According to DFT-r2SCAN, InPd₁₄Mg in P4/mmm, #123 has a plasma frequency of 4.60 eV, a rms Fermi velocity of 3.47 ×10⁵ m/s, a resistivity times mean free path of 9.77 ×10⁻¹⁶ Ω m², a lowest plasma frequency of 4.08 eV, a highest plasma frequency of 4.84 eV and a resistivity times mean free path along best axis of 9.01 ×10⁻¹⁶ Ω m².